First-principles data

## decomposition SiCH3* ⟶ CH3* + Si* over Si-terminated Mo5Si3(110)
RPBE//rev-vdW-DF2 results
remark: not checked against measurements
reaction energy (each species adsorbed separately): 0.70 eV

## orthorhombic AlCu3 (space group Pmmn), unsupported (010) film with a thickness of 1.16 nm, made, with a the shorter of a and b, 9 atomic layers, both terminations Al/Cu
RPBE on rescaled r2SCAN geometries results
remark: not checked against measurements
excess energy over the bulk crystal (0 K, surplus atoms referred to Al metal): 0.151 eV/atom
excess energy per nominal surface area (0 K, surplus atoms referred to Al metal): 1.11 J/m²

## orthorhombic Sb2Se3 (space group Pnma), interstitial Ag
hybrid DFT (HSE06) results
remark: a lower state may be missing; less sure for a partly filled d or f shell; a charge may not be stable; this method missed its lab check
transition level above valence band (+3/+1): 0.28 eV
transition level below conduction band (+3/+1): 1.17 eV

## amorphous CaMgSi2O6, reaction Si-O + HF → Si-F + H-O of one molecule with one Si-O bond, mean over 2 typical bonds
r2SCAN+rVV10 results
remark: barely checked against measurements; a learned potential made the glass; probably about 0.2 eV too low, to judge by coupled cluster on molecules; the search is unsure in glasses with a metal; many such bonds gave no path; the molecule may have easier ways to react
transition-state energy (relative to the free gas and the empty glass): 0.72 eV